Fe substituting for Ti with an associated O vacancy at the (110) 180° domain wall in the tetragonal phase of PbTiO3, with a and b clamped to SrTiO3, charge +1, defect at (0.5, 0.5, 0.5) and (0.5, 0.5, 0) of the non-polar parent's cell, one defect per 91 Å² of wall; PBEsol on r2SCAN+rVV10 geometries (remark: not checked against measurements; uncorrected for its images' field, which can attract the wall); defect energy offset between the two domains, magnitude: 0.274 eV